GeSiC (I-4m2, no. 119)
functional: r2SCAN meta-GGA
density of states within about 0.4 eV of the Fermi level: 0.109 states/eV per atom

Fe6Co4PdNi (P2/m, no. 10), V_Co^{0} (site 2 of 2), 24-atom cell
functional: DFT (PBEsol)
density of states within about 0.4 eV of the Fermi level: 0.944 states/eV per atom
spin polarisation near the Fermi level: -64.68 %
net spin moment of the cell: 47.18 μB
largest spin moment on one atom: 2.837 μB

Pt2BiSe3 (R-3m, no. 166)
functional: HSEsol
density of states within about 0.4 eV of the Fermi level: 0.359 states/eV per atom

Sr4FeSbO8 (Cmmm, no. 65), As_O (next to 1 Fe), 1 in 16
functional: B3PW91
remark: not the ground state
calculated widest gap near the Fermi level: 1.727 eV
calculated gap between filled and empty levels: 1.727 eV
net spin moment of the cell: 9 μB
largest spin moment on one atom: 4.126 μB

Sc3In3Ga2N8 (P2/m, no. 10)
functional: r2SCAN meta-GGA
lattice constant a: 5.481 Å
lattice constant b: 6.374 Å
lattice constant c: 5.546 Å

ZrTiTa12W2 (Fm-3, no. 202)
functional: r2SCAN meta-GGA
calculated band gap: 0.0 eV

Sc2Zn2Sn (P4/mbm, no. 127), (100) surface, 13.6 Å film
functional: DFT (PBEsol)
density of states within about 0.2 eV of the Fermi level: 0.725 states/eV per atom

Cu2SiS3 (Cmc21)
functional: HSE06 hybrid DFT
calculated widest gap near the Fermi level: 2.386 eV
calculated gap between filled and empty levels: 2.386 eV
experiment: Cu2SiS3 (phase not stated): band gap 2.56 eV

BaIr2Sn2 (I4/mmm, no. 139), (100) surface, 6.7 Å film
functional: BEEF-vdW
work function: 3.7 eV

Sc4Sb3Te (Cmmm, no. 65)
functional: LDA (VWN)
calculated band gap: 0.0 eV

Ga3Al2BAs6 (C2), Si substituting for B, 16.7% Si
functional: BEEF-vdW
calculated widest gap near the Fermi level: 1.019 eV
calculated gap between filled and empty levels: 0.000 eV

Ag9Ga2Sn (P4/mmm, no. 123), V_Ag^{0} (site 4 of 4), 24-atom cell
functional: OFR2
remark: doubtful
density of states within about 0.4 eV of the Fermi level: 0.363 states/eV per atom

PdNiZnIn (F-43m), (110) surface, 4.3 Å film
functional: vdW-DF-cx
remark: doubtful: it includes the strain energy of another functional's geometry
surface energy: 1.3 J/m²

YNi3Cu2 (P6/mmm, no. 191), Au_Cu, 1 in 12
functional: DFT (PBEsol)
substitution energy: -0.1 eV

Cs2CrF6, thin film exposing the (110) face, about 13 Å thick, with Br for the outermost F
functional: DFT (PBEsol)
density of states within about 0.2 eV of the Fermi level: 0.894 states/eV per atom
spin polarisation near the Fermi level: 92.51 %
largest spin moment on one atom: 1.939 μB

Sr2PdAl (R3m, no. 160), (11-20) surface, 13.1 Å film
functional: SG4
density of states within about 0.2 eV of the Fermi level: 0.860 states/eV per atom

RuRh4 (R-3m, no. 166), (10-11) surface, 4.6 Å film
functional: r²SCAN+SOC
density of states within about 0.2 eV of the Fermi level: 1.744 states/eV per atom

Ti3W4 (R-3m, no. 166)
functional: BEEF-vdW
volume: 16 Å³ per atom

Pd3CuGa2 (P4/mmm, no. 123), (110) surface, 8.9 Å film
functional: TM
density of states within about 0.2 eV of the Fermi level: 0.392 states/eV per atom

Sc2C3N6 (R-3c, no. 167), Ti_Sc, 1 in 8
functional: r²SCAN+rVV10
remark: doubtful: the run may have ended in a false, metastable or unconverged electronic or spin state
largest spin moment on one atom: 0.714 μB

SrRu2O6 (P-31m), C substituting for O, 16.7% C
functional: mBEEF
remark: doubtful
net spin moment of the cell: 0.176 μB
largest spin moment on one atom: 0.079 μB

InGeS3 (C2/m, no. 12), 2D sheet, 1 layer
functional: r²SCAN+D3(BJ)-ATM
energy of formation: -0.5 eV per atom

NaLuSe2 (R-3m, no. 166), (11-20) surface, 6.0 Å film
functional: HSE06 hybrid DFT
calculated smallest direct gap: 2.313 eV

KRhF6 (R-3, no. 148)
functional: HSE06 hybrid DFT
volume: 16 Å³ per atom

YZr3C2S2 (P3m1), P substituting for C (next to 6 Zr), 1 in 8
functional: r2SCAN meta-GGA
lattice constant a: 3.523 Å
lattice constant c: 12.43 Å
mean distance from the doped site to its 6 nearest neighbours: 2.524 Å
change in volume per atom: 2.481 %

TaTe2Br2 (C2/m, no. 12), (010) surface, 12.5 Å film
functional: DFT (PBEsol)
surface energy: 0.1 J/m²

BaMnF4 (Cmc21, no. 36)
functional: r2SCAN meta-GGA
remark: not the ground state
net moment: 0.8 μB per atom

GeSb2SeTe3 (Pm, no. 6)
functional: TPSS
remark: doubtful: the gap is so narrow that the bands may be inverted
mean electron mass: 0.15 electron masses

Sr2IrAuIn4 (Amm2, no. 38), (010) surface, 6.7 Å film
functional: DFT (PBEsol)
surface energy: 1.0 J/m²

Na4InBr5, thin film exposing the (100) face, about 14 Å thick ({310} on the underlying cubic axes), with Ag for the outermost Na
functional: HSE06 hybrid DFT
electron affinity: 2.9 eV

BaLaFeNbO6 (I-4, no. 82), S_O (6-fold site), 1 in 24
functional: DFT (PBEsol)
substitution energy: 3.4 eV

Cr2Co (I4/mmm, no. 139), Cr_Co^{0}, 27-atom cell, Co-rich
functional: DFT-LDA
remark: doubtful: it includes the strain energy of another functional's geometry
defect formation energy: 0.9 eV